With vdW-DF2, we obtain for W4S7Te [Cm, No. 8] (uniaxially strained by +1.6% along [100]) an average electron effective mass of 0.66 mₑ.